First-principles data

Crystal, Space group, Case, Functional, N(E) within ~0.4 eV of E_F [states/eV per atom]
Al2Zn3Ag2, C2/m, -, HSE, 0.265
Co9WNbTa, Amm2, "neutral Ta antisite on the Co site (next to 8 Co, 2 Nb, 1 Ta and 1 W), calculated in a cell of 24 atoms", GGA-PBEsol, 0.898